First-principles data

| compound | space group | case | measured | theory | heat of formation [eV/atom] |
|---|---|---|---|---|---|
| Y$_{4}$NiMn$_{3}$O$_{12}$ | #2 | - | - | r2SCAN+U | -2.95 |
| RbZn$_{4}$As$_{3}$ | #123 | - | - | DFT (r2SCAN) | -0.39 |
| ZnAlSbTe | #31 | - | - | r2SCAN+rVV10 | -0.38 |
| Pt6Cu5As | Immm | - | - | DFT (r2SCAN) | -0.20 |
| Hf3Pd4P3 | Pnma | - | - | DFT (r2SCAN) | -1.02 |
| Cu$_{8}$Hg$_{3}$Ge$_{4}$OsTe$_{8}$S$_{8}$ | #44 | - | - | DFT (r2SCAN) | -0.16 |
| Ni$_{8}$Zn | #2 | - | - | r2SCAN+rVV10 | -0.04 |
| Er$_{3}$NiSn$_{2}$ | #62 | - | - | r2SCAN+rVV10 | -0.76 |
| Zr$_{5}$NbC$_{5}$ | #12 | - | - | DFT (r2SCAN) | -0.87 |
| tetrarooseveltite (BiAsO$_{4}$) | - | - | BiAsO4 (phase not stated): formation enthalpy -795.21 kJ/mol (298.15 K) | r2SCAN+rVV10 | -1.50 |
| FeBi | #194 | - | - | DFT (r2SCAN) | 0.37 |
| CaSc$_{2}$O$_{4}$ | #62 | - | - | DFT (r2SCAN) | -3.70 |
| Na$_{2}$SrI$_{4}$ | #65 | - | - | r2SCAN+rVV10 | -1.66 |
| CdZn$_{2}$O$_{3}$ | #9 | - | - | DFT (r2SCAN) | -1.46 |
| Sc$_{3}$ZrO | #123 | - | - | r2SCAN+rVV10 | -1.21 |
| La$_{3}$ScO$_{6}$ | #148 | - | - | r2SCAN+rVV10 | -3.77 |
| Pb$_{16}$CoAlO$_{32}$ | #3 | spin-restricted | - | DFT (r2SCAN) | -1.08 |
| Th$_{5}$C$_{4}$F | #12 | - | - | DFT (r2SCAN) | -0.94 |
| Tl$_{6}$TeO$_{6}$ | #148 | - | - | DFT (r2SCAN) | -0.92 |
| Sr$_{3}$(BO$_{3}$)P | #194 | - | - | DFT (r2SCAN) | -2.57 |
| Pt5HgP | P4/mmm | - | - | DFT (r2SCAN) | -0.25 |
| PdCu3Au4 | P4/mmm | - | - | DFT (r2SCAN) | -0.08 |
| Hf$_{4}$ZrN$_{4}$ | #87 | - | - | r2SCAN+rVV10 | -1.80 |
| MgAl$_{2}$SiN$_{4}$ | #7 | - | - | DFT (r2SCAN) | -1.47 |
| Co$_{4}$Ga$_{3}$Ge | #146 | - | - | DFT (r2SCAN) | -0.12 |
| La$_{3}$Pd$_{4}$Zn$_{4}$ | #71 | - | - | DFT (r2SCAN) | -0.72 |
| NdSb$_{3}$Se$_{6}$ | #11 | - | - | r2SCAN+rVV10 | -0.77 |
| Li12K3RbSi4O16 | I4/m | - | - | DFT-PBEsol | -2.35 |
| Na$_{2}$CuIn$_{2}$ | #166 | - | - | DFT (r2SCAN) | -0.06 |
| LaSb3Se6 | P21/m | - | - | r2SCAN+rVV10 | -0.80 |
| YWO$_{4}$ | #65 | - | - | DFT (r2SCAN) | -2.87 |
| Cs$_{2}$Pd$_{2}$Hg | #71 | - | - | DFT (r2SCAN) | -0.13 |